First-principles data

Q: What does optB88-vdW give for MoSeTe in Pm?
A: The formation enthalpy is -0.40 eV per atom.

Q: What does DFT (r2SCAN) give for TiWRu2 in Pmma (remark: doubtful: it includes the strain energy of another functional's geometry)?
A: The formation enthalpy is -0.32 eV per atom.

Q: What does DFT-PBEsol give for Hf₃ZrC₄ in Pm-3m?
A: The formation enthalpy is -1.01 eV per atom.

Q: What does PBE+U give for LiPd₂FeO₄ in P4/nmm?
A: The formation enthalpy is -1.26 eV per atom.

Q: What does DFT-PBEsol give for KZn₂Al₂ in I4/mmm?
A: The formation enthalpy is 0.15 eV per atom.

Q: What does DFT-PBE give for SnMoS₄ in P-6m2 (remark: doubtful: it includes the strain energy of another functional's geometry)?
A: The formation enthalpy is -0.38 eV per atom.

Q: What does LAK give for NaAgCl2 in R-3m?
A: The formation enthalpy is -1.51 eV per atom.

Task: estimate the AM05 result for SnGeN2 in I-42d.
Answer: formation enthalpy 0.21 eV per atom